Simulation summary

Calculations on C2H14F4O5SZr [P-1, #2] with r²SCAN+rVV10 yield a nearest neighbours (H–O) of 0.97 Å, a nearest neighbours (H–C) of 1.09 Å, a nearest neighbours (O–S) of 1.55 Å, a nearest neighbours (H–F) of 1.60 Å and a nearest neighbours (Zr–F) of 2.00 Å.

With r2SCAN, we obtain for NpB4 [P4/mbm] a nearest neighbours (B–B) of 1.64 Å and a nearest neighbours (Np–B) of 2.74 Å.

With r²SCAN+rVV10, we obtain for C16H11NO2 [P-1, #2] a nearest neighbours (C–H) of 1.08 Å, a nearest neighbours (C–O) of 1.22 Å, a nearest neighbours (C–N) of 1.31 Å and a nearest neighbours (C–C) of 1.35 Å.

Calculations on Sn3BaS4 [Pm, #6] with r²SCAN+rVV10 yield a nearest neighbours (Sn–S) of 2.52 Å and a nearest neighbours (Ba–S) of 3.11 Å.

With r2SCAN, we obtain for IrNi6Ca3B2 [R-3m, #166] a nearest neighbours (Ni–B) of 1.99 Å, a nearest neighbours (Ni–Ir) of 2.65 Å, a nearest neighbours (Ca–Ni) of 2.89 Å and a nearest neighbours (Ca–Ir) of 2.98 Å.

With r²SCAN+rVV10, we obtain for NbCs3Cl7 [P4/mbm, #127] a nearest neighbours (Nb–Cl) of 2.41 Å and a nearest neighbours (Cs–Cl) of 3.42 Å.

With r²SCAN+rVV10, we obtain for Fr3Cl2F [P-3m1, #164] a nearest neighbours (Fr–F) of 3.12 Å and a nearest neighbours (Fr–Cl) of 3.49 Å.

Calculations on Ga5Sr [I4/mmm, #139] with r2SCAN yield a nearest neighbours (Ga–Ga) of 2.45 Å and a nearest neighbours (Sr–Ga) of 3.33 Å.

With r2SCAN, we obtain for Pb4O8BP [P2_1/c, #14] a nearest neighbours (B–O) of 1.37 Å, a nearest neighbours (P–O) of 1.54 Å and a nearest neighbours (Pb–O) of 2.24 Å.

With r²SCAN+rVV10, we obtain for C11H16Cl2N2OPdS [P-1, #2] a nearest neighbours (H–C) of 1.08 Å, a nearest neighbours (N–C) of 1.32 Å, a nearest neighbours (C–O) of 1.42 Å, a nearest neighbours (C–S) of 1.81 Å, a nearest neighbours (N–Pd) of 2.11 Å and a nearest neighbours (Pd–Cl) of 2.32 Å.

Calculations on Zn3Pt2NiY3 [P-62m, #189] with r2SCAN yield a nearest neighbours (Ni–Zn) of 2.53 Å, a nearest neighbours (Pt–Zn) of 2.82 Å and a nearest neighbours (Y–Ni) of 2.89 Å.

Calculations on C10H10Br2O2 [Cc, #9] with r²SCAN+rVV10 yield a nearest neighbours (C–H) of 1.09 Å, a nearest neighbours (C–O) of 1.22 Å, a nearest neighbours (C–C) of 1.34 Å and a nearest neighbours (C–Br) of 1.88 Å.

Calculations on NiCrP2O8 [P2_1/m, #11] with r²SCAN+U yield a nearest neighbours (P–O) of 1.49 Å, a nearest neighbours (Cr–O) of 1.83 Å and a nearest neighbours (Ni–O) of 1.95 Å.

With r2SCAN, we obtain for Ga2Fe5Si [I4/mmm, #139] a nearest neighbours (Fe–Fe) of 2.56 Å, a nearest neighbours (Fe–Si) of 2.56 Å and a nearest neighbours (Ga–Ga) of 2.57 Å.

Calculations on Mg2FeTa2O8 [C2/c] with r²SCAN+U yield a nearest neighbours (Ta–O) of 1.83 Å, a nearest neighbours (Mg–O) of 1.98 Å and a nearest neighbours (Fe–O) of 2.04 Å.

Calculations on NpMg2LiO6 [R3, #146] with r2SCAN yield a nearest neighbours (Np–O) of 2.01 Å, a nearest neighbours (Mg–O) of 2.03 Å and a nearest neighbours (Li–O) of 2.08 Å.